Q: What does r2SCAN+rVV10 give for the reaction AlCl3 → AlCl2* + Cl* (dissociative adsorption) on pristine amorphous InGaZnO4 (in-plane supercell area of 1.16 nm²) (remark: one patch of a glass that a learned potential made; so low a frequency is only rough)?
A: The lower bound on the transition state's imaginary frequency is 53 cm-1.

Task: estimate the r2SCAN+rVV10 result for a ferroelectric o-phase (Pca21) Hf0.5Zr0.5O2 (001) layer between two grounded Mo (110) contacts (8 cation planes thick, ordered alloy, bcc Mo strained to fit the film, abrupt single-domain model, polarization counted from cubic fluorite, with 1/2 O removed for each outermost cation at its top interface, polarized toward the top interface, at the interface that the polarization points toward) (remark: not checked against measurements; the film reconstructed here).
Answer: distance from the film's outermost cations to the electrode's first plane 2.46 Å, buckling of the electrode's first plane 0.28 Å, Bader charge of the nearer half of the electrode -2.28 e/nm², mean Bader charge of the film's outermost O -1.29 e and greatest height of the film's O beyond its outermost cations 0.97 Å

Q: What does HSE06 give for LaPdSb (No. 194) (geometry optimized at the r²SCAN level) (remark: without dispersion, so weakly bound layers or chains may lie too far apart; its Fermi surface is small, so slight doping could change this greatly)?
A: The mean Fermi velocity is 4.75 ×10⁵ m/s.

Q: What does ωB97M-V//ωB97X-D3(BJ) give for the gas-phase dissociation W(C6H6)(CO)2⁺ → W(C6H6)(CO) + CO⁺ (remark: not checked against measurements)?
A: The dissociation energy at 0 K is 9.86 eV.